| Crystal | Symmetry | System | Functional | Remark | Result | measured |
|---|---|---|---|---|---|---|
| PtNiAl2 | Fm-3m | - | SevenNet-0 (machine-learned potential) | - | E_f -0.8 eV atom⁻¹ | - |
| Hf2AlC MAX phase | P6_3/mmc | - | HSE06 | - | average volume per atom 17 Å³ per atom | - |
| Nb2VC | P63/mmc | - | r²SCAN-L | - | E_f -0.3 eV atom⁻¹ | - |
| Ga5AlN6 | Pmm2 | - | PBEsol | - | bulk elastic modulus 190 GPa | - |
| ZnBiAlSeTe3 | P1 | - | AK13 | - | effective mass of electrons 0.41 mₑ | - |
| U2Co3Si | P63/mmc | +3.6% biaxial strain in the (0001) plane | HSE06 | - | N(E) within ~0.4 eV of E_F 0.499 states/eV per atom; electron spin polarization in an energy window around E_F 7.07 %; max. atomic spin moment m_s 1.173 μB | - |
| chalcopyrite BeCN2 | I-42d | - | MACE-MPA-0 (machine-learned potential) | - | average volume per atom 6 Å³ per atom | - |
| AlPS2Se2 | P1 | - | AM05 | - | E_f -0.4 eV atom⁻¹ | - |
| Li4Ag | I4/m | - | PBEsol | - | E_f -0.1 eV atom⁻¹ | - |
| AgCuHgGeTe4 | I-4 | +1.6% uniaxial strain along [110], other dimensions held | optPBE-vdW | - | elastic strain energy 1.446 meV per atom; stress along the uniaxial loading direction (positive for tension) 0.969 GPa | - |
| CuGaTe2 | Pm | -1.6% biaxial strain in the (001) plane | HSE06+D3(BJ) | doubtful | calculated band gap E_g 0.4 eV | unstrained CuGaTe2 (chalcopyrite, I-42d): band gap = 1.24 eV (direct) |
| Sb3Se4 | P6_3/m | - | HSE06 | - | E_f 0.0 eV atom⁻¹ | - |
| MgSc2Co | P4/mmm | - | revTPSS | doubtful: the cell isn't fully relaxed | net magnetization 0.2 Bohr magnetons per atom | - |
| SrB2PbO6 | R-3 | - | EV93 | - | mean electronic dielectric constant ε_∞ 3.554; n_avg (long-wavelength limit, mean over directions) 1.885; n_e − n_o -0.244 | - |
| La2O3 | Pnma | +1% biaxial strain in the (100) plane | PBEsol | - | orientationally averaged effective hole mass (harmonic average) 2.416 mₑ; elastic strain energy 1.485 meV per atom; half-trace of the in-plane stress tensor (compression negative) 1.683 GPa | - |
| C6H13ClN2 | Cmc2_1 | at 3 GPa | rev-vdW-DF2 | - | calculated band gap E_g 5.1 eV | - |